Simulation summary

Q: What does PET-OMat-S (machine-learned potential) give for hexagonal AlRuW (P6̄2m, #189)?
A: The average volume per atom is 15 Å³/atom.

Q: What does r²SCAN give for orthorhombic ScYSi₃N₄O₃ (Cmm2, #35) (remark: doubtful: it includes the strain energy of another functional's geometry)?
A: The formation energy per atom is -2.3 eV atom⁻¹.

Task: estimate the RPBE result for a two-dimensional (2D) nanosheet of trigonal HfSSe (P3m1, #156) (4-layer-thick film) (remark: doubtful).
Answer: ionization energy 5.6 eV

Task: estimate the optB86b-vdW result for orthorhombic ordered WSi₁.₅Ge₀.₅ (Amm2, #38).
Answer: mean density of states in a window of roughly ±0.2 eV centred on EF 0.111 states/eV per atom

Task: estimate the GGA-PBEsol result for a (010)-oriented slab of ordered CaSn₀.₅Ge₀.₅ (~9 Å thick, indexed on the ordered crystal's axes).
Answer: lattice constant a 4.147 Å, b-axis lattice constant 11.13 Å, avg. NN distance rNN 2.874 Å and thickness excluding van der Waals radii 7.169 Å

Q: What does PBE+D3(BJ) give for a two-dimensional (2D) nanosheet of 3R-MoSSe (R3m, #160) (5-layer-thick film)?
A: The cleavage energy is 0.7 J m-2.

Task: estimate the GGA-PBEsol result for monoclinic ordered PdSeTe₀.₅S₀.₅ (P2₁, #4).
Answer: average volume per atom 23 Å³/atom

Task: estimate the LAK result for cubic Te₃Se (Im3̄m, #229).
Answer: average volume per atom 31 Å³/atom

Task: estimate the r²SCAN result for a neutral Zn-on-Ni antisite in NiCu2Zn (P4/mmm) (32-atom cell).
Answer: mean density of states in a window of roughly ±0.4 eV centred on EF 0.314 states/eV per atom

Q: What does r²SCAN give for the neutral V_Na defect (site 7 of 7) in triclinic Al₃Na₇O₈ (P1̄, #2) (supercell size: 36 atoms)?
A: The mean outward displacement of first-shell atoms from the defect site is 0.185 Å and the displacement d_max of the most displaced host atom is 0.278 Å.

Task: estimate the PET-OMat-S+D3(BJ) (machine-learned potential) result for a sheet of Janus SnSSe (P3m1) (3 layers).
Answer: cleavage energy 0.4 J m-2

Q: What does SevenNet-0 (machine-learned potential) give for hexagonal CuCo (P6̄m2, #187)?
A: The average volume per atom is 11 Å³/atom.

Q: What does GGA-PBEsol give for triclinic GaAl₄InN₆ (P1, #1)?
A: The electron effective mass m* is 0.25 m0.

Q: What does DFT-LDA give for N substituting for O (site 3 of 4) in Mg3ZnO4 (Pmm2) (1 in 16) (remark: doubtful: it includes the strain energy of another functional's geometry)?
A: The substitution energy is 5.5 eV.

Q: What does GGA-PBEsol give for a sheet of BC15 (close pair)?
A: The ionization energy is 5.3 eV.

Task: estimate the GGA-PBEsol result for the Pb_Ti defect (next to 1 C and 5 N) in monoclinic ordered Hf₁.₅Ti₁.₅CN₂ (Cm, #8) (on 1 of 9 sublattice sites).
Answer: substitution energy 7.6 eV

Task: estimate the GGA-PBEsol result for a neutral Si vacancy (next to 3 As and 1 P) in Be2Si2As3P (Pm) (32-atom cell).
Answer: mean density of states in a window of roughly ±0.4 eV centred on EF 0.242 states/eV per atom

Q: What does GGA-PBE give for rhombohedral BiKO₃ (R3̄, #148)?
A: The elastic constant C44 is 16.34 GPa, the maximum zone-centre phonon frequency ω_max of the modelled cell is 531.1 1/cm, the Poisson's ratio νH in the Hill approximation is 0.306, the polycrystalline longitudinal sound velocity is 3.879 km/s, the transverse acoustic velocity vT in polycrystalline form is 2.049 km/s and the Debye temperature (elastic) is 260.4 K.

Q: What does WC give for a (110)-oriented slab of PtCo (thickness of about 11 Å, with substitution of the outermost Pt by Pd)?
A: The mean density of states in a window of roughly ±0.2 eV centred on EF is 1.278 states/eV per atom, the spin polarization near EF is -71.59 % and the largest local spin magnetic moment μ_spin is 2.041 Bohr magnetons.

Q: What does rev-vdW-DF2 give for a two-dimensional (2D) nanosheet of rhombohedral GeBi₂Te₄ (R3̄m, #166) (1 layer thick)?
A: The ionization energy is 5.4 eV.

Q: What does SevenNet-l3i5 (machine-learned potential) give for the neutral V_Ge defect (site 1 of 3) in monoclinic ordered Ge₀.₃₇₅Si₀.₆₂₅ (Pm, #6) (32-atom supercell, Ge-rich conditions) (remark: doubtful: a label or description may not fit the structure that was computed)?
A: The defect formation enthalpy ΔHf is 2.0 eV.

Task: estimate the PBE+D3(BJ) result for V substituting for W in WMoS3Se (P3m1) (1 in 4).
Answer: substitution energy -0.2 eV

Task: estimate the GGA-PBEsol result for the (110) surface of NbCo2Al (P4/mmm) (7.9 Å film).
Answer: E_vac − EF 4.5 eV

Q: What does GGA-PBEsol give for a (111)-oriented slab of W (thickness of about 7 Å, with substitution of the outermost W by Ag)?
A: The E_vac − EF is 4.3 eV.